First-principles data

| Compound | Case | Functional | Remark | Result |
|---|---|---|---|---|
| a free-standing (-111) film of 5 cation layers cut from monoclinic (P21/c) Hf0.5Zr0.5O2 | Hf and Zr in alternate planes, with 1 H2O taken up on each face per 44 Å² cell | r2SCAN+rVV10 | not checked against measurements; sensitive to the arrangement of H | mean bond length of OH bound to 2 cations (at the face with the higher vacuum level) 2.16 Å; mean Bader charge of OH bound to 2 cations (at the face with the higher vacuum level) -0.67 e |
| unsupported 6-cation-layer (111) slab cleaved from ferroelectric o-HfO$_2$ (Pca21) | polar axis c, 1×2 cell, with 2 × (OH⁻ added on the positive face and H⁺ added on the negative face) per 90 Å² cell | r2SCAN+rVV10 | not checked against measurements | mean bond length of OH bound to 2 cations (at the polarization's negative face) 2.19 Å; mean Bader charge of OH bound to 2 cations (at the polarization's negative face) -0.70 e |
| free-standing ZrO$_2$ slab (parent phase: monoclinic P21/c, orientation: (-111), cation layers: 5) | with 6 H2O taken up on each face per 44 Å² cell | r2SCAN+rVV10 | not checked against measurements | mean bond length of OH bound to 2 cations (at the surface) 2.23 Å; mean Bader charge of OH bound to 2 cations (at the surface) -0.70 e; mean Bader charge of H2O bound to no cations (at the surface) -0.01 e; mean bond length of H2O bound to 1 cation (at the surface) 2.31 Å; mean Bader charge of H2O bound to 1 cation (at the surface) 0.00 e |